Simulation summary

beta-antimony(III,V) oxide, under uniaxial strain of -3% in the [100] direction; PBEsol; lowest Γ-point phonon frequency excluding acoustic modes (imaginary reported as negative) 85.28 cm⁻¹
Si6Ta2Ti in C222, no. 21, under uniaxial strain of -1% in the [010] direction; PBE; lattice constant a 4.778 Å; unit cell dimension b 8.209 Å; unit-cell edge length c 6.606 Å; density ρ 7.412 g cm⁻³; average distance from each atom to its closest neighbor 2.572 Å; minimum first-shell distance around Si 2.554 Å
lead dichloride, 2D form; PBE; average in-plane Young's modulus of the sheet 16.20 N/m
LiVNCl in P-6m2; LDA; magnetic moment 0.09 μB/atom
Ge3Ta5 in I4/mcm, no. 140, (001)-plane biaxial strain: -1%; PBE; D(E) averaged from about 0.4 eV below to about 0.4 eV above EF 0.380 states/eV per atom; E(ε) − E(0) 4.089 meV/atom; average in-plane stress (tensile positive) -3.843 GPa
Pb3Se2Te in Immm, no. 71; PBE; average volume per atom 31.9 Å³ per atom
S2Se5Zn7 in R3m, no. 160; PBE; lattice constant a 3.998 Å; unit-cell edge length c 68.58 Å; density ρ 4.810 g cm⁻³; average distance from each atom to its closest neighbor 2.431 Å
IrCo3Si4 in Pm; LDA; magnetic moment 0.01 μB/atom
CdHgSSe in P3m1; PBE (remark: without LO-TO splitting); highest optical phonon frequency at Γ 232 cm⁻¹
zinc-blende gallium mononitride; PBE0; calculated lowest direct bandgap 3.326 eV [measured: band gap = 3.3 eV (zincblende, 0 K)]
Ge3Si3Sn2 in Pm, no. 6; PET-OMat-S (machine-learned potential) (remark: without LO-TO splitting); highest optical phonon frequency at Γ 404 cm⁻¹
spinel manganese(IV) oxide, ferromagnetic order; PBEsol; lattice constant a 8.020 Å; density ρ 4.477 g cm⁻³; average distance from each atom to its closest neighbor 1.900 Å [measured: MnO2 (pyrolusite, P42/mnm): density = 5.03 g/cm³ (298 K); MnO2 (spinel (λ), Fd-3m): a = 8.029 Å]
SnSi4C5 in R3m, +1.6% uniaxial strain along [0001], other dimensions held; GFN1-xTB (tight binding); directionally averaged hole effective mass (harmonic mean) 1.132 m_0; E(ε) − E(0) 3.835 meV/atom; σ (uniaxial, tension positive) 6.516 GPa
Mo3N4W in Cmce, no. 64; PBE (remark: doubtful: the cells may differ in a second way, such as a distortion that only some of them made, so their differences needn't come from the stated change); D(E) averaged from about 0.4 eV below to about 0.4 eV above EF 0.471 states/eV per atom; energy relative to the P63mc ordering 10.17 meV/atom
HfO8Zr3 in P4/mmm, no. 123, at 3 GPa; LDA (remark: doubtful); directionally averaged hole effective mass (harmonic mean) 0.706 m_0
Sr2Mn2O5 in P4/mmm, no spin; PBEsol; lattice constant a 5.219 Å; unit-cell edge length c 3.814 Å; density ρ 5.837 g cm⁻³; average distance from each atom to its closest neighbor 2.005 Å